Calculated properties

Task: estimate the r2SCAN+D3(BJ) result for trigonal ordered PdSe1.75S0.25 (P3m1, No. 156).
Answer: DOS within ~0.4 eV of EF 0.365 states/eV per atom, highest phonon frequency at q = 0 for the cell used in the calculation 285.2 1/cm and enthalpy of mixing ΔH_mix from the P-3m1 end members PdSe2 and PdS2 2.056 meV/atom

Q: What does DFT-LDA give for cubic La4SeO3 (Pm-3m, No. 221)?
A: The DOS within ~0.4 eV of EF is 0.499 states/eV per atom, the Voigt–Reuss–Hill shear modulus is 60.88 GPa, the VRH Young's modulus is 155.7 GPa, the highest phonon frequency at q = 0 for the cell used in the calculation is 325.1 1/cm, the enthalpy of mixing ΔH_mix from the Fm-3m end members LaSe and LaO is 371.6 meV/atom and the Poisson's ratio (Hill) is 0.279.

Task: estimate the DFT (PBEsol) result for monoclinic Ca3TaO4 (P2/c, No. 13).
Answer: DOS within ~0.4 eV of EF 0.157 states/eV per atom

Q: What does TM give for tetragonal Ba2Sb (I4/mmm, No. 139) (remark: doubtful)?
A: The DOS within ~0.4 eV of EF is 0.628 states/eV per atom.